DFT results

Within r²SCAN, an O atom (neighbours Ga at 1.84 Å (which has 4 O), Zn at 1.98 Å (4 O), In at 2.11 Å (5 O); 3.14 Å from the defect) at an O vacancy (charge +2; the missing O was bonded to 2 In and 1 Ga; nearest metals In at 2.2 Å, Ga at 2.3 Å, Zn at 2.8 Å and In at 3.3 Å) in a-InGaZnO4 at a low density of 4.75 g/cm³ (remark: not checked against measurements; a learned potential made the glass; includes a lasting rearrangement of the glass; without the cell's charged background, about 0.2 eV higher per unit of positive charge; with the core hole its sign may differ) is found to have an O 1s XPS binding energy shift (initial-state approximation) referenced to the mean of all O sites in the defect-free film of 0.11 eV and an initial-state O 1s core-level binding energy shift relative to the same atom in the defect-free structure of 0.72 eV.
An O atom (bonded to 1 In and 2 Ga; 3.49 Å from the defect) at an O vacancy holding two H (charge +2; as one H on metal and a hydroxyl; the missing O was bonded to 1 Ga and 3 Zn; nearest metals Ga at 1.7 Å, Zn at 2.1 Å, Zn at 2.2 Å, Zn at 2.7 Å and Ga at 3.0 Å) in amorphous In-Ga-Zn-O (In:Ga:Zn = 1:3:2) was studied in r²SCAN (remark: not checked against measurements; a learned potential made the glass; includes a lasting rearrangement of the glass; without the cell's charged background, about 0.2 eV higher per unit of positive charge; with the core hole its sign may differ), where its O 1s XPS binding energy shift (initial-state approximation) referenced to the mean of all O sites in the defect-free film equals 0.28 eV and its initial-state O 1s core-level binding energy shift relative to the same atom in the defect-free structure equals -0.07 eV.
Within r²SCAN, an O atom (bonded to 2 In and 2 Zn; 3.31 Å from the defect) at an O vacancy (charge 0; the missing O was bonded to 2 In, 1 Ga and 1 Zn; nearest metals Ga at 1.8 Å, In at 2.1 Å, In at 2.1 Å, Zn at 2.5 Å and Ga at 3.5 Å) in amorphous In-Ga-Zn oxide (In:Ga:Zn = 5:1:3) (remark: not checked against measurements; a learned potential made the glass; with the core hole its sign may differ) is found to have an O 1s XPS binding energy shift (initial-state approximation) referenced to the mean of all O sites in the defect-free film of -0.50 eV and an initial-state O 1s core-level binding energy shift relative to the same atom in the defect-free structure of -0.10 eV.
An O atom (bonded to 2 In and 2 Ga; 3.61 Å from the defect) at interstitial H (charge +1; as a hydroxyl; nearest metals In at 2.4 Å, In at 2.5 Å, In at 2.6 Å, Ga at 3.1 Å and In at 3.1 Å) in amorphous In-Ga-Zn-O (In:Ga:Zn = 3:1:1) was studied in r²SCAN (remark: not checked against measurements; a learned potential made the glass; without the cell's charged background, about 0.2 eV higher per unit of positive charge; with the core hole its sign may differ), where its O 1s XPS binding energy shift (initial-state approximation) referenced to the mean of all O sites in the defect-free film equals 0.42 eV and its initial-state O 1s core-level binding energy shift relative to the same atom in the defect-free structure equals 0.06 eV.
Within r²SCAN, an O atom (bonded to 4 Zn; 3.66 Å from the defect) at an O vacancy holding two H (charge +2; as one H on metal and a hydroxyl; the missing O was bonded to 4 Zn; nearest metals Zn at 2.0 Å, Zn at 2.3 Å, Zn at 2.3 Å, Zn at 2.3 Å and Zn at 3.5 Å) in amorphous In-Ga-Zn-O (In:Ga:Zn = 1:1:4) (remark: not checked against measurements; a learned potential made the glass; without the cell's charged background, about 0.2 eV higher per unit of positive charge; with the core hole its sign may differ) is found to have an O 1s XPS binding energy shift (initial-state approximation) referenced to the mean of all O sites in the defect-free film of 0.01 eV and an initial-state O 1s core-level binding energy shift relative to the same atom in the defect-free structure of -0.27 eV.
An O atom (of a hydroxyl; neighbours Zn at 1.97 Å (which has 3 O), In at 2.15 Å (6 O), In at 2.35 Å (5 O); H at 1.024 Å; 1.02 Å from the defect) at an O vacancy holding two H (charge +2; as one H on metal and a hydroxyl; the missing O was bonded to 1 In, 1 Ga and 2 Zn; nearest metals Zn at 1.7 Å, Ga at 2.0 Å, Zn at 2.1 Å, In at 3.0 Å and Ga at 3.4 Å) in amorphous In-Ga-Zn-O (In:Ga:Zn = 3:1:2) was studied in r²SCAN (remark: not checked against measurements; a learned potential made the glass; includes a lasting rearrangement of the glass; without the cell's charged background, about 0.2 eV higher per unit of positive charge; with the core hole its sign may differ), where its O 1s XPS binding energy shift (initial-state approximation) referenced to the mean of all O sites in the defect-free film equals 0.60 eV and its initial-state O 1s core-level binding energy shift relative to the same atom in the defect-free structure equals 1.15 eV.
An O atom (bonded to 3 In and 1 Zn; 2.71 Å from the defect) at an O vacancy (charge 0; the missing O was bonded to 4 In; nearest metals In at 1.7 Å, In at 1.8 Å, In at 2.5 Å, Zn at 2.9 Å and In at 2.9 Å) in amorphous In-Zn oxide (In:Zn = 1:2) was studied in r²SCAN (remark: not checked against measurements; a learned potential made the glass; includes a lasting rearrangement of the glass; with the core hole its sign may differ), where its O 1s XPS binding energy shift (initial-state approximation) referenced to the mean of all O sites in the defect-free film equals 0.05 eV and its initial-state O 1s core-level binding energy shift relative to the same atom in the defect-free structure equals -0.14 eV.
An O atom (bonded to 2 In and 2 Zn; 2.72 Å from the defect) at an O vacancy (charge +2; the missing O was bonded to 2 In, 1 Ga and 1 Zn; nearest metals Ga at 2.1 Å, Zn at 2.4 Å, In at 2.4 Å, In at 2.6 Å and Ga at 3.2 Å) in amorphous In-Ga-Zn-O (In:Ga:Zn = 2:1:2) was studied in r²SCAN (remark: not checked against measurements; a learned potential made the glass; without the cell's charged background, about 0.2 eV higher per unit of positive charge; with the core hole its sign may differ), where its O 1s XPS binding energy shift (initial-state approximation) referenced to the mean of all O sites in the defect-free film equals 0.35 eV and its initial-state O 1s core-level binding energy shift relative to the same atom in the defect-free structure equals 0.30 eV.
Within r²SCAN, an O atom (bonded to 2 In and 1 Ga; 3.38 Å from the defect) at an O vacancy (charge +2; the missing O was bonded to 1 In and 2 Ga; nearest metals In at 1.8 Å, Ga at 1.9 Å, Ga at 2.2 Å, Ga at 3.5 Å and Zn at 3.7 Å) in amorphous In-Ga-Zn-O (In:Ga:Zn = 1:2:1) (remark: not checked against measurements; a learned potential made the glass; includes a lasting rearrangement of the glass; without the cell's charged background, about 0.2 eV higher per unit of positive charge; with the core hole its sign may differ) is found to have an O 1s XPS binding energy shift (initial-state approximation) referenced to the mean of all O sites in the defect-free film of -0.73 eV and an initial-state O 1s core-level binding energy shift relative to the same atom in the defect-free structure of -0.39 eV.
An O atom (bonded to 2 In and 1 Ga; 2.23 Å from the defect) at interstitial H (charge +1; as a hydroxyl; nearest metals In at 2.5 Å, In at 2.7 Å, In at 2.7 Å, In at 2.9 Å and In at 3.2 Å) in a-In-Ga-O (cation ratio In:Ga = 3:1) was studied in r²SCAN (remark: not checked against measurements; a learned potential made the glass; without the cell's charged background, about 0.2 eV higher per unit of positive charge; with the core hole its sign may differ), where its O 1s XPS binding energy shift (initial-state approximation) referenced to the mean of all O sites in the defect-free film equals -0.03 eV and its initial-state O 1s core-level binding energy shift relative to the same atom in the defect-free structure equals 0.15 eV.
An O atom (bonded to 2 In and 1 Ga; 3.92 Å from the defect) at an O vacancy (charge +2; the missing O was bonded to 1 In and 2 Ga; nearest metals Ga at 2.1 Å, In at 2.1 Å, Ga at 2.2 Å, Ga at 2.6 Å and Ga at 3.4 Å) in a-In-Ga-O (cation ratio In:Ga = 1:2) was studied in r²SCAN (remark: not checked against measurements; a learned potential made the glass; includes a lasting rearrangement of the glass; without the cell's charged background, about 0.2 eV higher per unit of positive charge; with the core hole its sign may differ), where its O 1s XPS binding energy shift (initial-state approximation) referenced to the mean of all O sites in the defect-free film equals -0.17 eV and its initial-state O 1s core-level binding energy shift relative to the same atom in the defect-free structure equals 0.28 eV.
Within r²SCAN, an O atom (bonded to 3 In and 1 Ga; to 2 In and 1 Ga without the defect; 3.55 Å from the defect) at interstitial H (charge +1; as a hydroxyl; nearest metals In at 2.7 Å, Ga at 2.7 Å, In at 2.7 Å, Ga at 2.8 Å and In at 2.9 Å) in a-In-Ga-O (cation ratio In:Ga = 1:1) (remark: not checked against measurements; a learned potential made the glass; includes a lasting rearrangement of the glass; without the cell's charged background, about 0.2 eV higher per unit of positive charge; with the core hole its sign may differ) is found to have an O 1s XPS binding energy shift (initial-state approximation) referenced to the mean of all O sites in the defect-free film of -0.64 eV and an initial-state O 1s core-level binding energy shift relative to the same atom in the defect-free structure of -0.07 eV.
Within r²SCAN, an O atom (bonded to 2 In and 1 Ga; 2.92 Å from the defect) at interstitial H (charge +1; as a hydroxyl; nearest metals In at 2.4 Å, In at 2.5 Å, Ga at 2.6 Å, In at 2.8 Å and In at 3.0 Å) in amorphous In-Ga-Zn-O (In:Ga:Zn = 2:1:1) (remark: not checked against measurements; a learned potential made the glass; without the cell's charged background, about 0.2 eV higher per unit of positive charge; with the core hole its sign may differ) is found to have an O 1s XPS binding energy shift (initial-state approximation) referenced to the mean of all O sites in the defect-free film of -0.15 eV and an initial-state O 1s core-level binding energy shift relative to the same atom in the defect-free structure of 0.21 eV.
Within r²SCAN, an O atom (bonded to 2 In and 1 Ga; 1.88 Å from the defect) at interstitial H (charge -1; as a hydroxyl; nearest metals Zn at 2.5 Å, In at 2.7 Å, In at 2.8 Å, Ga at 2.9 Å and Zn at 2.9 Å) in amorphous In-Ga-Zn-O (In:Ga:Zn = 2:2:1) (remark: not checked against measurements; a learned potential made the glass; it may ionize in a larger cell; metals trap two of the electrons, and in HSE06 such forms are almost never as stable as charge +1; includes a lasting rearrangement of the glass; without the cell's charged background, about 0.2 eV higher per unit of positive charge; with the core hole its sign may differ) is found to have an O 1s XPS binding energy shift (initial-state approximation) referenced to the mean of all O sites in the defect-free film of 0.03 eV and an initial-state O 1s core-level binding energy shift relative to the same atom in the defect-free structure of 0.31 eV.
An O atom (bonded to 2 Ga and 1 Zn; 3.18 Å from the defect) at an O vacancy holding one H (charge +1; as H on metal; the missing O was bonded to 3 Ga; nearest metals Ga at 1.7 Å, Ga at 2.0 Å, Ga at 2.7 Å, Zn at 3.2 Å and Zn at 3.2 Å) in a-Ga-Zn-O (cation ratio Ga:Zn = 1:1) was studied in r²SCAN (remark: not checked against measurements; a learned potential made the glass; without the cell's charged background, about 0.2 eV higher per unit of positive charge; with the core hole its sign may differ), where its O 1s XPS binding energy shift (initial-state approximation) referenced to the mean of all O sites in the defect-free film equals -0.44 eV and its initial-state O 1s core-level binding energy shift relative to the same atom in the defect-free structure equals -0.07 eV.
An O atom (bonded to 1 Ga and 2 Zn; 3.47 Å from the defect) at interstitial H (charge +1; as a hydroxyl; nearest metals Zn at 2.2 Å, Zn at 2.4 Å, Zn at 2.4 Å, Ga at 2.6 Å and Zn at 2.8 Å) in amorphous In-Ga-Zn-O (In:Ga:Zn = 1:3:6) was studied in r²SCAN (remark: not checked against measurements; a learned potential made the glass; includes a lasting rearrangement of the glass; without the cell's charged background, about 0.2 eV higher per unit of positive charge; with the core hole its sign may differ), where its O 1s XPS binding energy shift (initial-state approximation) referenced to the mean of all O sites in the defect-free film equals -0.32 eV and its initial-state O 1s core-level binding energy shift relative to the same atom in the defect-free structure equals 0.16 eV.